Calculated properties

1. InGaAs2(001) with a GdSi overlayer: r2SCAN with HSE06 band edges (remark: this method failed a lab check: a barrier's change between two contacts on one III–V crystal; this method failed a lab check: a barrier's change between two nitrides or other such compounds on Si or Ge; 4f levels left out) n-type barrier height -0.04 eV, p-type barrier height 0.56 eV
2. InAlP2(110) with a Gd overlayer: r2SCAN with HSE06 band edges (remark: this method failed a lab check: a barrier's change between two contacts on one III–V crystal; this method failed a lab check: a barrier's change between two nitrides or other such compounds on Si or Ge; 4f levels left out) n-type barrier height 0.79 eV, p-type barrier height 1.44 eV
3. P21/m ZrTe3(10-1) on R3c BiAlO3(11-20): r2SCAN+rVV10 with HSE06 band edges (remark: this method failed a lab check: a barrier's change between two metals on one substrate) n-type barrier height 0.44 eV, p-type barrier height 3.12 eV
4. TaNi2 on AlGaN2(0001): r2SCAN with HSE06 band edges (remark: this method failed its lab check) n-type barrier height 1.51 eV, p-type barrier height 2.67 eV
5. Sb(0001) contact to BiOCl monolayer: r2SCAN+rVV10 with HSE06 band edges (remark: this method failed a lab check: a barrier's change between two contacts, against spectra) n-type barrier height -0.119 eV
6. Td-WTe2 contact to PbI2 monolayer: r2SCAN+rVV10 with HSE06 band edges (remark: this method failed a lab check: a barrier's change between two contacts, against spectra) n-type barrier height 0.291 eV
7. TiC(100) contact to Bi2Se3 monolayer: r2SCAN+rVV10 with HSE06 band edges (remark: this method failed a lab check: a barrier's change between two contacts, against spectra) n-type barrier height -0.819 eV
8. Pd(001)/orthorhombic perovskite-structured LaInO3(010): r2SCAN+rVV10 with HSE06 band edges n-type barrier height 2.52 eV
9. tetragonal PbClF(001) covered by monoclinic Ni3Sn4(001): r2SCAN+rVV10 with HSE06 band edges (remark: this method failed a lab check: a barrier's change between two metals on one substrate) n-type barrier height 1.31 eV
10. cubic Bi2Sn2O7(110) covered by bcc Mo(110): r2SCAN+rVV10 with HSE06 band edges (remark: this method failed a lab check: a barrier's change between two metals on one substrate) n-type barrier height 0.30 eV
11. CdZnTe2(001) with an YAg overlayer: r2SCAN with HSE06 band edges (remark: this method failed its lab check) n-type barrier height 0.46 eV
12. GaN(0001) with a Ca2In overlayer: r2SCAN with HSE06 band edges (remark: this method failed its lab check) n-type barrier height 0.95 eV, p-type barrier height 2.20 eV
13. Bi(0001)/SiO2(111) (α-cristobalite type): r2SCAN+rVV10 with HSE06 band edges n-type barrier height 2.50 eV
14. TiN on In2AsP(001): r2SCAN with HSE06 band edges (remark: this method failed a lab check: a barrier's change between two contacts on one III–V crystal; this method failed a lab check: a barrier's change between two nitrides or other such compounds on Si or Ge) n-type barrier height -0.09 eV
15. HfO2(010) (Pbca) covered by MAX-phase Ti2GaN(0001): r2SCAN+rVV10 with HSE06 band edges (remark: this method failed a lab check: a barrier's change between two metals on one substrate) n-type barrier height 1.02 eV, p-type barrier height 4.97 eV
16. Au(001)/orthorhombic perovskite-structured LaScO3(010): r2SCAN+rVV10 with HSE06 band edges n-type barrier height 3.72 eV
17. InGaP2(110) with a Sr overlayer: r2SCAN with HSE06 band edges (remark: this method failed a lab check: a barrier's change between two contacts on one III–V crystal; this method failed a lab check: a barrier's change between two nitrides or other such compounds on Si or Ge) n-type barrier height 0.65 eV
18. Ca0.9Sc0.1O1.05 in contact with Si: r2SCAN with hybrid band edges (remark: a learned potential made the glass; this method failed its lab check) conduction-edge offset (Ca0.9Sc0.1O1.05 relative to Si) 1.56 eV
19. Ca0.8Si0.2O1.2 in contact with Si: r2SCAN with hybrid band edges (remark: a learned potential made the glass; this method failed its lab check) conduction-edge offset (Ca0.8Si0.2O1.2 relative to Si) 1.856 eV
20. Pt3Sn(111)/lithium niobate-structured LiTaO3(11−20): r2SCAN+rVV10 with HSE06 band edges n-type barrier height 1.80 eV
21. TaS2 contact to BiOI monolayer: r2SCAN+rVV10 with HSE06 band edges (remark: this method failed a lab check: a barrier's change between two contacts, against spectra) n-type barrier height 1.108 eV
22. Im-3m Mo(110) on Pbca ZnAs(010): r2SCAN+rVV10 with HSE06 band edges (remark: this method failed a lab check: a barrier's change between two metals on one substrate) n-type barrier height 0.55 eV, p-type barrier height 0.36 eV
23. InAlP2(001) with a Hf5Ge3 overlayer: r2SCAN with HSE06 band edges (remark: this method failed its lab check) n-type barrier height 1.21 eV, p-type barrier height 1.02 eV
24. CdSe(000-1) with an YRh5 overlayer: r2SCAN with HSE06 band edges (remark: this method failed its lab check) n-type barrier height 0.01 eV